Crystal & Space group & Functional & Result \\
\hline
Hf2GeSiO8 & Cmmm, No. 65 & MACE-MPA-0 (machine-learned potential) & shear modulus (VRH average) 115.6 GPa; modulus of elasticity (Hill average) 293.4 GPa; Poisson's ratio (Hill) 0.269; longitudinal sound velocity v_l (polycrystalline) 6.943 km s⁻¹; polycrystalline transverse sound velocity 3.901 km s⁻¹; Debye temperature from elastic constants 587.0 K \\
Sc2CS & P3m1 & PET-OMAD-S (machine-learned potential) & shear modulus (VRH average) 16.60 GPa; modulus of elasticity (Hill average) 46.60 GPa; C11 102.4 GPa; C12 69.14 GPa; C13 66.18 GPa; C33 121.7 GPa \\
V6AlSiC4 & P-6m2, No. 187 & PET-MAD-S 1.6 (machine-learned potential) & shear modulus (VRH average) 147.4 GPa; modulus of elasticity (Hill average) 353.6 GPa; C11 379.6 GPa; C12 83.14 GPa; C13 116.4 GPa; C33 372.8 GPa \\
Sc3AlN4 & Pm-3m, No. 221 & DFT-PBE & shear modulus (VRH average) 157.9 GPa; modulus of elasticity (Hill average) 376.4 GPa; C11 380.7 GPa; C12 114.8 GPa; C44 177.2 GPa \\